Computed values

Q: What does GGA-PBEsol give for MgCd4S2Te3 (R3m)?
A: The C44 is 12.31 GPa, the isotropic Poisson ratio (VRH) is 0.357, the polycrystalline longitudinal elastic wave velocity v_l is 3.554 km/s, the transverse acoustic velocity v_T in polycrystalline form is 1.675 km/s and the θ_D^el is 180.8 K.

Task: estimate the PET-OMAD-S (machine-learned potential) result for NaGaAsH (P3m1).
Answer: C44 19.08 GPa, isotropic Poisson ratio (VRH) 0.205, polycrystalline longitudinal elastic wave velocity v_l 4.191 km/s, transverse acoustic velocity v_T in polycrystalline form 2.553 km/s and θ_D^el 317.7 K

Task: estimate the MACE-MPA-0 (machine-learned potential) result for ScZrBi (P4/nmm).
Answer: C44 19.24 GPa and isotropic Poisson ratio (VRH) 0.350

Task: estimate the PET-OMAD-S (machine-learned potential) result for TiNbCu2Si4 (P4mm).
Answer: C44 109.9 GPa, isotropic Poisson ratio (VRH) 0.249, polycrystalline longitudinal elastic wave velocity v_l 6.662 km/s, transverse acoustic velocity v_T in polycrystalline form 3.852 km/s and θ_D^el 533.9 K

Q: What does GGA-PBEsol give for PdAl2 (Fm-3m)?
A: The C44 is 40.51 GPa, the isotropic Poisson ratio (VRH) is 0.361, the polycrystalline longitudinal elastic wave velocity v_l is 5.686 km/s, the transverse acoustic velocity v_T in polycrystalline form is 2.652 km/s and the θ_D^el is 345.7 K.

Q: What does PBEsol+D3 give for LiSr2NTe (P4/mmm)?
A: The C44 is 42.05 GPa, the isotropic Poisson ratio (VRH) is 0.194, the polycrystalline longitudinal elastic wave velocity v_l is 4.825 km/s, the transverse acoustic velocity v_T in polycrystalline form is 2.972 km/s and the θ_D^el is 344.6 K.

Task: estimate the GGA-PBEsol result for TiWCr2 (Fm-3m).
Answer: C44 52.78 GPa, isotropic Poisson ratio (VRH) 0.363, polycrystalline longitudinal elastic wave velocity v_l 5.670 km/s, transverse acoustic velocity v_T in polycrystalline form 2.628 km/s and θ_D^el 372.0 K

Task: estimate the GFN1-xTB (tight binding) result for Ga4BAs5 (I-4m2).
Answer: C44 40.85 GPa, isotropic Poisson ratio (VRH) 0.289, empirically predicted hardness H_V 5.183 GPa, polycrystalline longitudinal elastic wave velocity v_l 4.763 km/s, transverse acoustic velocity v_T in polycrystalline form 2.593 km/s and θ_D^el 309.1 K

Task: estimate the EAM (force field) result for FePtPdNi5 (P4/mmm).
Answer: C44 100.6 GPa, isotropic Poisson ratio (VRH) 0.365, polycrystalline longitudinal elastic wave velocity v_l 4.502 km/s, transverse acoustic velocity v_T in polycrystalline form 2.074 km/s and θ_D^el 305.4 K

Task: estimate the GGA-PBEsol result for MgRuCuSi (F-43m).
Answer: C44 68.66 GPa, free-carrier plasma energy averaged over all directions 6.228 eV, mean ρ_0 × λ over crystal directions 8.773 10⁻¹⁶ Ω m², isotropic Poisson ratio (VRH) 0.388, polycrystalline longitudinal elastic wave velocity v_l 5.570 km/s and transverse acoustic velocity v_T in polycrystalline form 2.380 km/s

Q: What does PET-MAD-S 1.6 (machine-learned potential) give for Li8SF6 (R-3)?
A: The C44 is 19.86 GPa, the isotropic Poisson ratio (VRH) is 0.297, the polycrystalline longitudinal elastic wave velocity v_l is 6.097 km/s, the transverse acoustic velocity v_T in polycrystalline form is 3.274 km/s and the θ_D^el is 497.4 K.

Q: What does SevenNet-l3i5 (machine-learned potential) give for TiWNbC3 (P3m1)?
A: The C44 is 178.7 GPa, the isotropic Poisson ratio (VRH) is 0.302, the polycrystalline longitudinal elastic wave velocity v_l is 7.190 km/s, the transverse acoustic velocity v_T in polycrystalline form is 3.832 km/s and the θ_D^el is 579.3 K.

Task: estimate the MACE-MPA-0 (machine-learned potential) result for SrMgCuGa (R3m).
Answer: C44 17.34 GPa, isotropic Poisson ratio (VRH) 0.271, polycrystalline longitudinal elastic wave velocity v_l 3.753 km/s, transverse acoustic velocity v_T in polycrystalline form 2.104 km/s and θ_D^el 237.9 K

Task: estimate the PET-OMAD-S (machine-learned potential) result for In2Al2AsBi3 (P-4m2).
Answer: C44 25.61 GPa, isotropic Poisson ratio (VRH) 0.316, polycrystalline longitudinal elastic wave velocity v_l 3.241 km/s, transverse acoustic velocity v_T in polycrystalline form 1.682 km/s and θ_D^el 176.3 K

Q: What does GGA-PBEsol give for AuNiSb (F-43m)?
A: The C44 is 20.92 GPa, the free-carrier plasma energy averaged over all directions is 6.816 eV, the mean ρ_0 × λ over crystal directions is 8.523 10⁻¹⁶ Ω m², the isotropic Poisson ratio (VRH) is 0.416, the polycrystalline longitudinal elastic wave velocity v_l is 3.686 km/s and the transverse acoustic velocity v_T in polycrystalline form is 1.395 km/s.

Task: estimate the GGA-PBEsol result for strontium nitride bromide (Sr2NBr) (R-3m).
Answer: C44 28.42 GPa, isotropic Poisson ratio (VRH) 0.251, polycrystalline longitudinal elastic wave velocity v_l 4.399 km/s, transverse acoustic velocity v_T in polycrystalline form 2.536 km/s and θ_D^el 291.1 K